compound & system & theory & remark & Mo 3d5/2 core-level binding energy (CLBE, Fermi-level reference, aligned to one measured peak) [eV] & Mo 3d5/2 CLS relative to the substrate component [eV] \\
\hline
half-monolayer (2×1) phase of O in triply coordinated sites on Mo(110) & surface Mo atom (bonded to O, H and 10 Mo, and to F of the adsorbate; 1.2 Å below the adsorbate-free surface's top heavy atom) beside reacted HF (split into F (on Mo) and H (on Mo)), adsorbed at an areal density of 0.89/nm² & PBEsol ΔSCF on r²SCAN+rVV10 geometries & its lab check passed, but had no case like this; other products may be lower & 228.07 & 0.17 \\